Calculated properties

DFT (PBEsol) gives trigonal Li3AgY4Se8 (P-3m1) a mh* (harmonic average over directions) of 0.335 m_e, a G_Hill of 26.79 GPa, an aggregate Young's modulus Y (VRH) of 68.01 GPa, an elastic constant C11 of 101.0 GPa and an elastic constant C12 of 34.94 GPa. DFT (r2SCAN) gives rhombohedral B5PAs3Sb (R3m) (ε_biax = +0.5% in the (0001) plane) a mh* (harmonic average over directions) of 0.274 m_e, an E_strained − E_unstrained of 0.738 meV/atom and a ⟨σ∥⟩ (tension positive) of 1.745 GPa. optB88-vdW predicts that rhombohedral carbon oxysulfide (R3m) (under 1.5 GPa pressure) has a mh* (harmonic average over directions) of 2.941 m_e. mBJ gives monoclinic CuBS2 (P21) (+1.5% strain applied along the [001] axis) (remark: doubtful) a mh* (harmonic average over directions) of 1.590 m_e. r2SCAN+rVV10 predicts that SrB2O3F2 (P31m) (remark: doubtful) has a mh* (harmonic average over directions) of 1.749 m_e. r2SCAN+rVV10 gives triclinic C7H5Br2NO2 (P-1) (-1% strain applied along the [001] axis) a mh* (harmonic average over directions) of 2.598 m_e, an E_strained − E_unstrained of 0.029 meV/atom and a σ (uniaxial, tension positive) of -0.054 GPa. DFT (PBEsol) gives monoclinic Rb3KCu2Sb2 (Pm) (-2.4% strain applied along the [100] axis) (remark: doubtful) a mh* (harmonic average over directions) of 1.994 m_e. HSE06+D3 predicts that triclinic selenium monosulfide (P1) (ε_biax = +1% in the (001) plane) (remark: doubtful) has a mh* (harmonic average over directions) of 0.825 m_e. r2SCAN+D3(BJ) predicts that orthorhombic C2N2S3 (Pnma) (remark: doubtful: it relaxed to a cell whose proportions differ from the given one's by over 8%) has a mh* (harmonic average over directions) of 2.593 m_e. DFT (PBEsol) predicts that GeHfO3 (Pm-3m) (remark: doubtful) has a mh* (harmonic average over directions) of 1.646 m_e. TASK gives monoclinic BaYLiS3 (P21/m) (remark: doubtful) a mh* (harmonic average over directions) of 1.130 m_e. AM05 gives monoclinic Ba2SnTe3 (C2/c) (ε_biax = +0.75% in the (001) plane) (remark: doubtful) a mh* (harmonic average over directions) of 1.109 m_e. DFT (r2SCAN) predicts that hexagonal RbTe (P-62m) (under 0.5 GPa pressure) has a mh* (harmonic average over directions) of 1.324 m_e. DFT (PBEsol) gives trigonal barium magnesium tantalate (P-3m1) (under 6 GPa pressure) (remark: doubtful) a mh* (harmonic average over directions) of 1.227 m_e. SCAN predicts that tetragonal CsKSe (P4/nmm) has a mh* (harmonic average over directions) of 1.711 m_e and a median of the energy distribution of optical transitions of 5.717 eV. vdW-DF2 gives triclinic C46H26Br6N8O12 (P-1) (under 2 GPa pressure) (remark: doubtful) a mh* (harmonic average over directions) of 4.978 m_e. DFT (r2SCAN) predicts that tetragonal Cd4SSe2Te (P-4m2) (-0.5% strain applied along the [001] axis) has a mh* (harmonic average over directions) of 0.256 m_e, an E_strained − E_unstrained of 0.058 meV/atom and a σ (uniaxial, tension positive) of -0.111 GPa. optB88-vdW predicts that wurtzite zinc(II) selenide (-0.75% strain applied along the [1-100] axis) has a mh* (harmonic average over directions) of 0.254 m_e, an E_strained − E_unstrained of 0.270 meV/atom and a σ (uniaxial, tension positive) of -0.534 GPa. As measured, unstrained ZnSe (phase not stated) has a hole mass of 0.6 m_e (300 K, zincblende and wurtzite not distinguished). DFT (PBEsol) gives orthorhombic beryllium silicon nitride (Pna21) (ε_biax = +1.5% in the (001) plane) a mh* (harmonic average over directions) of 0.724 m_e, an E_strained − E_unstrained of 6.426 meV/atom and a ⟨σ∥⟩ (tension positive) of 8.154 GPa. DFT (r2SCAN) predicts that CaLi4As2 (C2/m) (on the lattice of CaLi4P2) has a mh* (harmonic average over directions) of 0.373 m_e. N12 predicts that orthorhombic C14H8Se2 (Pbca) (under 1 GPa pressure) has a mh* (harmonic average over directions) of 1.488 m_e. rVV10 predicts that orthorhombic CH3Cl3Sn (Pnma) (remark: doubtful) has a mh* (harmonic average over directions) of 1.350 m_e. rVV10 predicts that tetragonal carbon ditelluride (P42/mnm) (remark: doubtful) has a mh* (harmonic average over directions) of 0.883 m_e. SCAN gives alpha-PbO2-type SnO2 (Pbcn) (-4.5% biaxial strain in the (100) plane) a mh* (harmonic average over directions) of 1.364 m_e, a median of the energy distribution of optical transitions of 9.999 eV, an E_strained − E_unstrained of 38.92 meV/atom and a ⟨σ∥⟩ (tension positive) of -11.48 GPa. DFT (r2SCAN) predicts that Cu3AgHf2S4Se2 (P1) has a mh* (harmonic average over directions) of 0.869 m_e. SCAN gives tetragonal GaAl4P5 (I-4m2) (in the unit cell of GaAl4As5) a mh* (harmonic average over directions) of 0.305 m_e. DFT (PBEsol) gives rhombohedral zinc metasilicate (R32) (ε_biax = -1% in the (0001) plane) (remark: doubtful) a mh* (harmonic average over directions) of 1.266 m_e. WC gives ZnTe (P6422) a mh* (harmonic average over directions) of 0.257 m_e. In experiments on ZnTe (F-43m), the hole mass is 0.6 m_e (300 K). rev-vdW-DF2 predicts that AsF4 (P1) (remark: doubtful) has a mh* (harmonic average over directions) of 4.355 m_e. DFT (PBEsol) predicts that trigonal Cs2CeI6 (P-3m1) has a mh* (harmonic average over directions) of 0.899 m_e. r2SCAN+D3(BJ)-ATM predicts that C7H6ClN3O4S2 (P1) (+1% biaxial strain in the (001) plane) (remark: doubtful) has a mh* (harmonic average over directions) of 5.857 m_e. optPBE-vdW predicts that trigonal RbZnInCl6 (P312) has a mh* (harmonic average over directions) of 3.596 m_e, a G_Hill of 7.72 GPa, an aggregate Young's modulus Y (VRH) of 20.55 GPa, an elastic constant C11 of 42.87 GPa and an elastic constant C12 of 21.50 GPa.